Compound  Space group  System  Method  Remark  Result
uncovered InAs(110) surface  -  reaction Ti(NMe2)4 → Ti(NMe2)3* + NMe2* (dissociative adsorption), periodic surface cell, 1.57 nm²  r²SCAN+rVV10  this method missed its lab check on barriers; a higher saddle may lie on the way; the saddle covers only a later part of the step  activation barrier relative to the adsorbed state 0.51 eV; apparent activation energy (TS relative to the separated reactants) -0.82 eV; overall activation energy, largest rise from any state to a later one 0.51 eV
single zirconium atom on the (111) face of platinum  -  -  r²SCAN+rVV10  this method missed its lab check on metal adatoms; the program warned about an electronic state  adsorption energy referenced to the isolated gas-phase atom (negative if bound) -8.061 eV
sapphire (aluminium oxide)  -  Ca–vacancy complex (Ca(Al)–V(Al)), net charge -2 e  r2SCAN  such values missed their lab check  initial-state O 1s core-level binding energy shift relative to the pristine crystal for an atom 2.7 Å from the defect center (higher value of 2 inequivalent site types at that distance) -0.82 eV; O 1s EB(defective) − EB(pristine) in the initial-state picture for an atom 2.8 Å from the defect centre 1.93 eV; initial-state O 1s ΔBE referenced to the defect-free host (1 atom, distance to defect center 3.2 Å, algebraic minimum over 2 nonequivalent sites at that distance) -1.44 eV; initial-state O 1s core-level binding energy shift relative to the pristine crystal for an atom 3.2 Å from the defect center (higher value of 2 inequivalent site types at that distance) 2.04 eV; O 1s EB(defective) − EB(pristine) in the initial-state picture for an atom 4.0 Å from the defect centre -1.37 eV; O 1s EB(defective) − EB(pristine) in the initial-state picture for an atom 4.1 Å from the defect centre -1.93 eV
HfZrO4  Pc  Al on Zr's site next to Y on Hf's site, an ordered alloy, in its lowest form at each charge  HSE06  it may have changed its form; not checked against measurements  strain-induced shift in formation energy under -2% in-plane biaxial strain on (001), q = -2, EF = E_VBM 21 meV; formation energy change ΔE_form at the VBM for defect charge -2 (uniaxial stress ∥ [100], -1% strain) -18 meV
clean, distorted cubic TaN(100) surface  -  C atom (bonded to 3 H and N; C-N 1.44 Å; one of 7 alike) of intact adsorbed Sn(NMe2)4, 0.65 nm⁻² coverage  PBEsol ΔSCF on r²SCAN+rVV10 geometries  its lab check passed, but had no case like this; the thin slab distorts; the surface is metastable, as it has a lower form; the slab is probably too thin, so it may be 0.4 eV off; at best metastable, as a reacted form is lower  binding energy of the C 1s photoemission line (zero at the Fermi level, calibrated using one measured line) 286.17 eV
wurtzite GaN  P63mc  Mn on Ga's site next to Zn on Ga's site, charge +1, spin 1, about Cs symmetry, nucleus: Ga with 4 N at 1.92 to 2.02 Å, 3.19 Å from the atom with the most spin, mean of 2 alike  PBEsol on HSE06 geometries  -  nuclear quadrupole coupling constant (NQCC) of gallium-69 25.7 MHz; Voronoi spin population of the atom 0.012 electrons
AlN (aluminium nitride)  -  K substitutional on Al (K(Al)), charge +1, spin 3/2, about C3v symmetry, nucleus: N with 3 Al at 1.82 to 1.83 Å and 1 K at 2.39 Å, 3.78 Å from the atom with the most spin  HSE06  a state with opposed spins is lower; the ground state is unsure  net p-electron spin within the atom's projector augmented-wave sphere 0.027 electrons
F-43m phase of AlSb with Zn-for-Al substitution at 6.25% of the Al positions (doping level 1.1×10²¹ cm⁻³)  -  periodically repeated neutral impurity, at the pure host's r2SCAN+rVV10 lattice constants, SOC not included  TASK on r²SCAN geometries  the same calculation in HSE06 missed its lab check  hole effective mass from the plasma frequency 0.430 m_e; plasma energy Ep without background dielectric screening 1.85 eV
hexagonal HfB2 (hafnium diboride)  P6/mmm, hexagonal  migration of the Cl interstitial, parallel to [001], where diffusion is fastest, HCl and H2 partial pressures of 1 bar each, dilute-solution approximation, ignoring compound formation  PBEsol + harmonic transition-state theory on rescaled r²SCAN geometries and vibrations  not checked against measurements  log10 permeability in atoms/(m·s) at 100 °C -169.3; log10 permeability in atoms/(m·s) at 400 °C -86.1; log10 permeability in atoms/(m·s) at 800 °C -47.5
oxidation of the Cd–Te bond in the CdTe cluster model Cd(OH)(H2O)2-TeH by H2O2 in aqueous solution  -  1 M etchant, +3 explicit H2O, multi-step oxidation  ωB97M-V/C-PCM//B3LYP-D4  this method missed its lab check; a structure keeps a stray imaginary mode; includes the metal's uptake of water; the metal may hold too few waters  Gibbs energy of the seventh transition state relative to the separated reactants (Cd-O forms and Cd-Te breaks, 25 °C) -156.6 kJ/mol; ΔG of the product complex vs. separated reactants (25 °C) -171.1 kJ/mol
an O vacancy near the interface of SiO2 on relaxed Si0.5Ge0.5(001)  -  0.1 Å into the Si0.5Ge0.5 from interface 1, total charge 0, reaction: Si-Si + H2 → Si-H + H-Si  r²SCAN + transition-state theory with a kT/h prefactor  one path at one site in one model; the reactants have a lower arrangement; not checked against measurements  log10 of the ZPE-corrected forward rate constant in s⁻¹ at 125 °C -4.5; log10 of the ZPE-corrected forward rate constant in s⁻¹ at 400 °C 2.9
zinc-blende GaSb  F-43m  Ba on Ga's site  HSE06  -  nearest-neighbour distance dNN of Ba (neighbour: Sb), charge +1 3.20 Å; Ba displacement from the ideal lattice site, charge state +1 1.44 Å; nearest-neighbour distance dNN of Ba (neighbour: Sb), charge 0 3.20 Å; Ba displacement from the ideal lattice site, charge state 0 1.43 Å; nearest-neighbour distance dNN of Ba (neighbour: Sb), charge -1 3.11 Å; Ba displacement from the ideal lattice site, charge state -1 1.33 Å
tetragonal ZrSiO4 (zirconium orthosilicate)  I4_1/amd, tetragonal  vacancy on the Si sublattice (V(Si)), net magnetization 0 μB (q = -2), 1 μB (q = -3), metastable geometry for q = -3  HISS  one charge is never the lowest (negative U); such values missed their lab check  vertical photoionisation energy for electron release from charge state -3 1.99 eV; vertical optical emission energy, defect to valence band, charge -3 before capture 5.42 eV
calcium-doped wurtzite Zn0.67Mg0.33O (4.17% of cation sites)  -  stress-free, single Zn30Mg16Ca2O48 special quasirandom structure, collective polarization reversal through the hexagonal-BN-like intermediate  PBEsol  not checked against measurements  polarization switching barrier 53.3 meV per formula unit; energy of the switched state relative to the initial state, with the dopant sites unchanged 0.4 meV per formula unit; Ps = ΔP/2 along the c axis 80.3 μC cm⁻²
W  Im-3m  free-standing 4.94 nm thick (110) film, 22 atomic layers  RPBE on rescaled r²SCAN geometries  not checked against measurements  excess energy with respect to bulk at 0 K 0.128 eV/atom; excess energy per unit nominal surface area at 0 K 3.11 J/m²
reaction Ir(Me-amd)(CO)2* → Ir(CO)2* + Me-amd* on Ir(111) precovered with 7.4 Si per nm²  -  1.61 nm² cell, Me-amd: N,N'-dimethylacetamidinate  rev-vdW-DF2  this method missed its lab check on clean surfaces' barriers; the barrier may be far too high, as the path may not begin at the reactant's lowest pose; the path may rise further; only an estimate, as no saddle converged  Ea,app (from the gas-phase reactant) -1.62 eV
the reaction AlClI* → AlCl* + I* on Al-terminated NiAl(100)  -  -  optB88-vdW//rev-vdW-DF2  this method puts whole depositions too far uphill  energy change of the surface reaction, each species adsorbed on its own -0.64 eV
the reaction CH3OH* → CH3O* + H* on Rh(211) precovered with 2.8 CH2CHCH2 per nm²  -  1.07 nm² cell  optB88-vdW//rev-vdW-DF2  the same calculation in rev-vdW-DF2 missed its lab check on clean surfaces' barriers  activation energy from the adsorbed reactant 0.74 eV; ETS − E(separately adsorbed products) 0.97 eV; transition-state destabilisation relative to the clean surface, both energies referenced to the gas (positive = less stable) 0.32 eV
MgO (magnesia)  -  S substitutional on O (S(O)), charge +1, spin 1/2, about D2h symmetry, nucleus: O with 6 Mg at 2.08 to 2.11 Å, 5.93 Å from the atom with the most spin, mean of 2 alike  HSE06  -  principal component of A(¹⁷O) with the smallest absolute value 0.94 MHz; principal component of A(¹⁷O) with the second-largest magnitude 1.02 MHz; ¹⁷O principal hyperfine coupling constant (largest in magnitude) -4.21 MHz; core spin-polarisation contribution to A_iso(¹⁷O) 1.43 MHz
β-Ga2O3  C2/m  interstitial O, net spin 1 μB at charge -1 and 0 μB at charge -2, in a metastable form at charge -2  HSE06  one charge is never the lowest (negative U); such energies were too low in their lab check  vertical photoionisation energy for electron release from charge state -2 3.05 eV
Si3H8* ⟶ SiH3SiHSiH3* + H* on a 3.4 nm⁻² EtCp-precovered, Si-terminated CoSi2(111) surface  -  cell cross-section 1.49 nm^2  rev-vdW-DF2  the layer has a lower arrangement that the search missed  Si–H distance in the transition state, breaking bond 1.74 Å; imaginary frequency of the transition state (magnitude, rigid slab) 186 cm^-1; Bader charge on the adsorbate in the transition state (net) -0.33 e; zero-point energy contribution to the forward activation barrier -0.07 eV
Au_6 cluster on the clean RuO2(110) surface  -  unreacted with the surface  RPBE  the same calculation in r2SCAN+rVV10 missed its lab check; the slab's magnetism may be an artefact  heaped or upright form energy, taken relative to the flat-lying form -0.78 eV
zb-AlN:Zn,Mo with Zn on 25% and Mo on 8.33% of cation sites  -  unstressed, disorder represented by a single Al32Zn12Mo4N48 quasirandom cell  r2SCAN  not checked against measurements; an electronic state is unsure; a structure has almost no gap, so the k-mesh may be too coarse  ΔE vs. wurtzite (B4) -25.0 meV per formula unit
CH3NCH2* → CH3NCH* + H* on θ-CuAl2(101) (Al/Cu-terminated)  -  -  optB88-vdW//rev-vdW-DF2  not checked against measurements  energy change of the surface reaction, each species adsorbed on its own 0.34 eV